{"formula": "CoPt", "sg": "P4/nmm", "xc": "PBEsol+SOC", "net magnetization [μB per atom]": 1.01, "experimental value": "CoPt (tetragonal, P4/mmm): saturation moment per atom = 1.18 μB"}
{"formula": "CoPd2Pt2", "sg": "I4/mmm", "case": "at a pressure of 15 GPa", "xc": "PBEsol", "net magnetization [μB per atom]": 0.57}
{"formula": "Cr3Ge", "sg": "Fm-3m", "case": "(111)-plane biaxial strain: +1%", "xc": "LDA", "net magnetization [μB per atom]": 0.00}
{"formula": "V2Nb2O7", "sg": "C2/m", "case": "on the lattice of V2Ti2O7", "xc": "HSE06", "net magnetization [μB per atom]": 0.40}
{"formula": "Co7Sn", "sg": "Fm-3m", "xc": "WC", "net magnetization [μB per atom]": 1.26}
{"formula": "La3TiAl2O9", "sg": "P-3m1", "xc": "PBEsol", "net magnetization [μB per atom]": 0.06}
{"formula": "CrFe4Rh", "sg": "F-43m", "case": "(001)-plane biaxial strain: +2.25%", "xc": "vdW-DF2", "remark": "doubtful", "net magnetization [μB per atom]": 0.88}
{"formula": "Co4Ni", "sg": "I4/mmm", "xc": "MS0", "net magnetization [μB per atom]": 1.53}
{"formula": "Cl4La3NdTe4", "sg": "Pmm2", "xc": "HSE06", "net magnetization [μB per atom]": 0.25}
{"formula": "Mn3Sn2", "sg": "Pnma", "case": "-0.75% biaxial strain in the (001) plane", "xc": "mTASK", "net magnetization [μB per atom]": 2.11}
{"formula": "K2O13Ta4V2", "sg": "C2/m", "xc": "r2SCAN", "net magnetization [μB per atom]": 0.00}
{"formula": "CuFe2InTe4", "sg": "I-42m", "xc": "r2SCAN", "net magnetization [μB per atom]": 0.00}
{"formula": "Fe5Ir", "sg": "Cmmm", "xc": "LDA", "net magnetization [μB per atom]": 2.12}
{"formula": "CoF8Mg2Zn", "sg": "P-1", "case": "strained +1.12% in shear between [100] and [001]", "xc": "r2SCAN", "net magnetization [μB per atom]": 0.25}
{"formula": "Ag2Li2MoO4", "sg": "C2/m", "case": "on the lattice of Na2Li2MoO4", "xc": "N12", "net magnetization [μB per atom]": 0.08}
{"formula": "AgAsAuMnTe4", "sg": "I-4", "xc": "PBEsol+SOC", "net magnetization [μB per atom]": 0.51}
{"formula": "Fe3Pd", "sg": "Cmmm", "xc": "SCAN", "net magnetization [μB per atom]": 2.16}
{"formula": "U3ReO12", "sg": "Im-3m", "xc": "r2SCAN", "net magnetization [μB per atom]": 0.06}
{"formula": "Fe2Ni4PdPt", "sg": "P4/mmm", "xc": "mBEEF", "net magnetization [μB per atom]": 1.30}
{"formula": "AlFeRuZr", "sg": "F-43m", "xc": "TM", "net magnetization [μB per atom]": 0.18}
{"formula": "Al3Cd2CrO8", "sg": "R-3m", "case": "strained +2.25% in shear between [11-20] and [0001]", "xc": "PBEsol", "net magnetization [μB per atom]": 0.21}
{"formula": "CoFe10Mn", "sg": "P-1", "xc": "r2SCAN", "remark": "doubtful: the run may have ended in a false, metastable or unconverged electronic or spin state", "net magnetization [μB per atom]": 2.27}
{"formula": "Fe2HfO", "sg": "Cmmm", "case": "uud state", "xc": "HSE06", "net magnetization [μB per atom]": 0.44}
{"formula": "V4Fe4Zn3Cu", "sg": "I4mm", "xc": "r2SCAN", "remark": "doubtful", "net magnetization [μB per atom]": 0.38}
{"formula": "CrN7Ti5Zr", "sg": "R3m", "xc": "HSE06", "net magnetization [μB per atom]": 0.15}
{"formula": "BaF6Re", "sg": "R-3", "xc": "HLE17", "net magnetization [μB per atom]": 0.38}
{"formula": "MgCoIrSn", "sg": "F-43m", "xc": "optB88-vdW", "net magnetization [μB per atom]": 0.10}
{"formula": "Co2CuNi2", "sg": "R3m", "xc": "vdW-DF2", "net magnetization [μB per atom]": 0.81}
{"formula": "MnCuGa2", "sg": "P4/mmm", "xc": "PBEsol", "net magnetization [μB per atom]": 0.59}
{"formula": "Al6CaMn", "sg": "P4/mmm", "xc": "PBEsol+SOC", "net magnetization [μB per atom]": 0.30}
{"formula": "Cd2In3MnZn", "sg": "C2/m", "xc": "HSE06", "net magnetization [μB per atom]": 0.61}
{"formula": "CoSe8V4", "sg": "C2/m", "xc": "HSE06", "net magnetization [μB per atom]": 0.54}